Calculated properties

rev-vdW-DF2 run on gaseous W(acac)(OMe)3O, from the crystal with space group P21/c, 4 formula units per primitive cell finished: total dipole moment μ_tot = 5.82 D, lowest harmonic wavenumber = 47 cm⁻¹, ⟨W–O⟩ = 1.960 Å
a collision-limit estimate on ωB97M(2)//PBE0-D3(BJ) run on gas-phase reaction AsMe → As + Me (remark: not checked against measurements) finished: maximum possible log10 k∞ at 200 °C, k∞ in s⁻¹ = -10.1, maximum possible log10 k∞ at 300 °C, k∞ in s⁻¹ = -5.5, maximum possible log10 k∞ at 400 °C, k∞ in s⁻¹ = -2.3
PBEsol on r2SCAN+rVV10 geometries run on vacuum-separated Hf0.5Zr0.5O2 (001) slab containing 6 cation planes and constructed from the non-centrosymmetric orthorhombic structure (space group Pca2_1), polar axis c, Hf and Zr in alternate planes, with 2 × (F⁻ added on the positive face and O replaced by F on the negative face) per 26 Å² cell, faces named by its polarization as cut (remark: not checked against measurements; the film left that phase as it relaxed, and what it became depends on the search; rough, as the bare film leaves this phase) finished: ΔE_rxn per surface charge pair for bare slab + HF → modified slab + H2O = -2.874 eV
r2SCAN + T-matrix and Boltzmann transport run on zinc-blende gallium monophosphide, H(P), off-centre H configuration, q = +2, n_def = 1 × 10^20 cm^-3, phonon–electron scattering omitted (remark: this method missed its lab check on dopants that give free carriers; the defect's scattering is probably a little low; rough, as an atom is too loosely held to be harmonic) finished: loss of lattice thermal conductivity (LTC) at 300 K = 77 %, defect-induced thermal resistivity at 300 K = 32 m K/kW
rev-vdW-DF2//r2SCAN+rVV10 run on H-terminated Si(001)-(2×1) under +3.0% biaxial strain, reaction H* + H* → H2(g) (recombinative desorption; both atoms leave one Si atom) with both atoms from the first of two neighbouring top atoms that aren't dimerised (SiH-H and SiH-H), 2.51 nm² supercell (remark: not checked against measurements) finished: ΔE_rxn (separated products) = 1.59 eV, reaction energy with products still adsorbed = 1.72 eV
r2SCAN meta-GGA run on InGaZnO4 (space group P2/m), Mg on Zn's site next to Si on Ga's site, Ga and Zn ordered in rows, charge +1, C1 symmetry, local vibrational mode: the 2nd highest of 4 (remark: its lab check passed, but had no case like this) finished: ω_harm = 850 cm⁻¹, harmonic frequency with the defect's ²⁸Si replaced by ³⁰Si = 838 cm⁻¹
PBEsol + a Boltzmann size-effect model run on AlTa2C MAX phase, monocrystalline, zero surface specularity, mean over crystallographic orientations (remark: not checked against measurements; its bulk resistivity comes from a calculation that missed its lab check) finished: ρ_film (5 nm, 295 K) = 44.3 uOhm cm, ρ_film (10 nm, 295 K) = 33.4 uOhm cm, ρ_film (20 nm, 295 K) = 27.6 uOhm cm, ρ_film (50 nm, 295 K) = 24.1 uOhm cm
r2SCAN ΔSCF run on amorphous form of In2O3, O atom (neighbours In at 2.09 Å (which has 5 O), In at 2.12 Å (6 O), In at 2.17 Å (6 O), In at 2.30 Å (5 O); 2.61 Å from the defect) at interstitial H (charge -1; as H on metal; nearest metals In at 1.9 Å, In at 2.0 Å, In at 2.9 Å, In at 3.1 Å and In at 3.1 Å) (remark: not checked against measurements; a learned potential made the glass; usually not the lowest form at this charge; without the cell's charged background, about 0.2 eV higher per unit of positive charge) finished: oxygen 1s core-level binding energy minus its mean value in the film without defects = 0.09 eV
scalar-relativistic r2SCAN run on H–Zn pair (neutral atoms, isolated), minimum-energy electronic state among those found finished: highest occupied one-electron energy level at an internuclear separation of 0.25 Å = -3.32 eV, highest occupied one-electron energy level at an internuclear separation of 0.3 Å = -3.34 eV, highest occupied one-electron energy level at an internuclear separation of 0.35 Å = -3.36 eV, highest occupied one-electron energy level at an internuclear separation of 0.4 Å = -3.39 eV, highest occupied one-electron energy level at an internuclear separation of 0.45 Å = -3.42 eV, highest occupied one-electron energy level at an internuclear separation of 0.5 Å = -3.46 eV
r2SCAN+rVV10 run on Y-substituted Pbca HfO2 (antipolar orthorhombic), Y/(all cations) = 18.8%, compensating O vacancy site fraction = 4.69%, 0 GPa, Hf26Y6O61 quasirandom supercell, single configuration (remark: a more distorted form of the stress-free antipolar phase is lower) finished: effective CN of Y = 6.6, mean interatomic distance from Y to its bonded neighbors = 2.280 Å, effective CN of Hf = 6.5, mean interatomic distance from Hf to its bonded neighbors = 2.124 Å, effective CN of O = 3.4, mean interatomic distance from O to its bonded neighbors = 2.143 Å
detailed balance with unit sticking on r2SCAN+rVV10//rev-vdW-DF2 run on CH2CCH2 adsorbate on NiSi2(111), Si-terminated (remark: the same calculation in rev-vdW-DF2 missed its lab check on binding energies) finished: desorption rate constant at 200 °C, log10(k/s⁻¹) = -5.7, desorption rate constant at 300 °C, log10(k/s⁻¹) = -1.5, desorption rate constant at 400 °C, log10(k/s⁻¹) = 1.4
r2SCAN on r2SCAN+rVV10 geometries run on bare Cu(111), reacted SOCl2 (split into OS (on Cu) and 2 × Cl (on Cu)), coverage 1.14 per nm² (remark: other products may be lower) finished: adsorbate-modified work function = 5.40 eV